Calculated properties

Q: What does the study of a defect (r²SCAN, against HSE06's band edges, with one trapped carrier's self-interaction removed) give for Be at the Al position in Al6TeO12 (space group R-3)?
A: The formation energy of the dopant with the Fermi level at midgap is 1.56 eV.

Task: estimate the the study of a defect (r²SCAN, against HSE06's band edges) result for Na at the Mg position in LiMg15Al2Te18 (space group P-1).
Answer: formation energy of the dopant with the Fermi level at midgap 0.61 eV

Task: estimate the the study of a defect (r²SCAN+rVV10, against HSE06's band edges, with one trapped carrier's self-interaction removed) result for Li at the Be position in BePtBr6 (space group P-1).
Answer: formation energy of the dopant with the Fermi level at midgap 0.55 eV

Task: estimate the the study of a defect (r²SCAN+rVV10, against HSE06's band edges) result for Na at the Cd position in Cd2ZnTe2Se (space group Cmc21).
Answer: formation energy of the dopant with the Fermi level at midgap 0.48 eV